Calculated properties

beta-Si3N4, Re incorporated on the Si sublattice (Re_Si), most stable configuration of each charge state by HSE (remark: not checked against measurements) → (−/0) acceptor level above the valence band 3.47 eV, dε(0/-1)/dP, referenced to the VBM 4 meV/GPa, pressure coefficient of the (0/-1) transition level relative to the conduction band, as depth below the CBM 10 meV/GPa
W (Im-3m, no. 229), [1-10]-oriented step edge on the (110) face, unreconstructed, monatomic step, from vicinal (7 7 -2), terrace width 11.1 Å by LDA on rescaled PBEsol geometries (remark: the same calculation in r2SCAN+rVV10 missed its lab check) → formation energy per step-edge period 1047 meV, step formation energy β per unit length 235.7 meV/Å